DFT results

[RS-DDH] cubic HfPtSi [F4̄3m, No. 216], external pressure of 10 GPa: calculated band-gap energy = 1.70 eV
[GAM] monoclinic Na₂SiN₂ [C2/m, No. 12], using the Na₂CN₂ cell parameters: calculated band-gap energy = 1.23 eV
[DFT-HSE06] Ta5NbC4 [P4/m], at 6 GPa: calculated band-gap energy = 0.00 eV
[DD-RSH-CAM] orthorhombic PbCd₂Se₃ [Imm2, No. 44]: calculated band-gap energy = 2.60 eV